Calculated properties

Q: What does PBEsol give for hexagonal TiHfCAs (P-6m2, hexagonal)?
A: The lowest optical phonon at the zone centre (negative if imaginary) is 85.91 cm⁻¹, the resistivity from phonons at 300 K (in the basal plane) is 47.77 μΩ cm, the resistivity from phonons at 300 K (along c) is 43.72 μΩ cm, the electron-phonon coupling constant λ is 0.805 and the electrons' mean free path at 300 K is 3.039 nm.

Q: What does MACE-MPA-0 (machine-learned potential) give for HfPd5 (Cmmm) (on the lattice of TiPd5)?
A: The lowest optical phonon at the zone centre (negative if imaginary) is 110.5 cm⁻¹.

Q: What does MACE-MPA-0 (machine-learned potential) give for tetragonal lithium barium thallium antimonide LiBaTlSb₂ (I-4m2, tetragonal)?
A: The lowest optical phonon at the zone centre (negative if imaginary) is 36.80 cm⁻¹.

Q: What does r2SCAN give for K2NiF4-type Ca₂SiO₄?
A: The lowest optical phonon at the zone centre (negative if imaginary) is 202.1 cm⁻¹, the mean electronic relative permittivity is 3.498, the long-wavelength refractive index (mean over directions) is 1.870 and the birefringence (extraordinary less ordinary index) is 0.005.
Measurements on Ca2SiO4 (β (larnite), P21/c) find a refractive index of 1.715 (at 589 nm). Measurements on Ca2SiO4 (β, P21/c) find a size of the birefringence of 0.016.

Q: What does HSE06 give for CsCl-type LiPd (Pm-3m) (+1% biaxial strain in the (111) plane)?
A: The lowest optical phonon at the zone centre (negative if imaginary) is 347.8 cm⁻¹.

Task: estimate the SevenNet-0 (machine-learned potential) result for tetragonal Mn-Ni-Cu compound MnNiCu₂ (I4/mmm, tetragonal).
Answer: lowest optical phonon at the zone centre (negative if imaginary) 131.3 cm⁻¹

Task: estimate the optB88-vdW result for MgSc3O (Pm-3m).
Answer: lowest optical phonon at the zone centre (negative if imaginary) 197.5 cm⁻¹

Task: estimate the r2SCAN result for Hg5S4Te (R3m).
Answer: lowest optical phonon at the zone centre (negative if imaginary) 12.36 cm⁻¹